Computed values

BeHg5S4Te2 (P3m1, #156) was studied in PET-MAD-S 1.6 (machine-learned potential), where its volume equals 27 Å³/atom.